First-principles data

According to HSE06, ordered Cd₀.₃₇₅Zn₀.₆₂₅Te in R3m has a theoretical maximum bandgap in the neighbourhood of the Fermi energy of 1.649 eV and a theoretical ε(lowest unoccupied) − ε(highest occupied) of 1.649 eV.